First-principles data

DD-r2SCANH with spin-orbit coupling predicts that Br2Cl4K2Zr (No. 12) has a calculated E_gap of 5.99 eV.
r2SCAN meta-GGA gives GeO8Th3 (No. 121) a magnetization M of 0.00 μB per atom.
PBE hop and exchange barriers with kinetic Monte Carlo predicts that Au on Pd(100) at +2% strain, at 400 K and 2 ML/s has a share of atoms swapped into the seed layer of 0.5 %.
r2SCAN meta-GGA predicts that Mn3Sb2Tc (No. 115) has a largest site-resolved magnetic moment of 4.01 μB, a volume magnetization μ_0M of 0.47 T, an abs((N_↑ − N_↓)/(N_↑ + N_↓)) at E_F of 26 % and an energy gain of the FM state over the most stable alternative spin configuration of -55.2 meV per magnetic atom.